Calculated properties

Sn3Ge(101) surface (space group P-4m2), top layer SnGe, then Sn and, on the other side, top layer Sn, then Sn and SnGe by DFT-r2SCAN => avg. surface energy γ_s 0.71 J/m^2, average of the principal surface stresses (mean of both faces, tension positive) 0.4 N/m
Ge1.5Si1.5N4 (space group P6_3/m), substitutionally disordered alloy by DFT-r2SCAN => cell volume per atom 11.3 Å³ per atom